(100)-oriented RuTaO₄ surface in I4₁md, 10.2 Å thick film | HSE06 hybrid DFT | ionization energy: 6.0 eV
(112̄0)-oriented AcNaTe₂ surface in R3̄m, 4.7 Å thick film | r2SCAN meta-GGA | ionization energy: 5.1 eV
(010)-oriented Ag₂TeS₂Se surface in Cmc2₁, 12.6 Å thick film | DFT (PBEsol) | ionization energy: 5.3 eV
(101̄0)-oriented Zn₃Se₂Te surface in P6₃mc, 10.6 Å thick film | DFT-LDA | ionization energy: 5.3 eV
C in Fd-3m, (111) surface, 4.1 Å film, hydrogen-capped | HSE06 hybrid DFT | ionization energy: 4.7 eV
(001)-oriented lanthanum diarsenide surface in P2₁/c, 10.2 Å thick film | r2SCAN meta-GGA | ionization energy: 3.6 eV
(100)-oriented HgCd₄S₄Te surface in Imm2, 4.2 Å thick film | r2SCAN meta-GGA | ionization energy: 5.5 eV
(110)-oriented GaIn₂As₃ surface in C222₁, 11.3 Å thick film | HSE06 hybrid DFT | ionization energy: 4.9 eV